TiVO₄ (space group P2₁/c), uniaxial [100] strain of -2.4%; PBE; a-axis length 5.326 Å; unit-cell edge length b 4.681 Å; cell parameter along the c axis 5.413 Å; theoretical density 4.396 g cm⁻³; mean nearest-neighbour distance 1.923 Å; minimum distance from O to its nearest neighbors 1.907 Å
CsRbMnH₆ (space group F4̄3m), fixed CsKMnH₆ cell; PBEsol; net spin moment 0.33 μ_B/atom
CrMn₂Se₃ (space group C2/m); WC; N(E) within ~0.4 eV of E_F 0.483 states/eV per atom; spin polarisation of the electronic states near the Fermi level -49.34 %; maximum atom-resolved spin moment 3.707 μ_B
ordered Ge₀.₈₇₅Si₀.₁₂₅ (space group Pmm2), +3% biaxial strain parallel to (100); MS2; cell volume per atom 23.7 A^3/atom
Mg2CdZnO4 (space group Pm), +1.6% biaxial strain in the (001) plane, other dimensions held; revPBE+D3(BJ); electron band mass 0.25 m_0
NbO₂ (space group P4₂/mnm), fixed VO₂ cell; PBE+U; N(E) within ~0.2 eV of E_F 0.499 states/eV per atom
CdMnTe₂ (space group Cm), under biaxial strain of +1.5% in the (001) plane, other dimensions fixed; PBEsol; maximum atom-resolved spin moment 4.156 μ_B; mean biaxial stress (tension positive) 1.336 GPa
ordered In₀.₅Al₁.₅O₃ (space group Cm); HSE06@PBE; calculated energy band gap 5.07 eV
AlTaO₄ (space group P4̄m2); rSCAN (remark: doubtful); electron band mass 0.85 m_0
anatase-type ZrO₂; PBEsol; total energy with respect to the C2/m structure -43.16 meV per atom
AlRhCo2 (space group R-3m); RPBE; N(E) within ~0.2 eV of E_F 1.185 states/eV per atom; Fermi velocity averaged over the Fermi surface 2.440 10⁵ m/s; spin polarisation of the electronic states near the Fermi level -31.64 %; maximum atom-resolved spin moment 1.222 μ_B
ZrSSe (space group R3m); PBE+D3(BJ); formation energy from the elements -1.36 eV/atom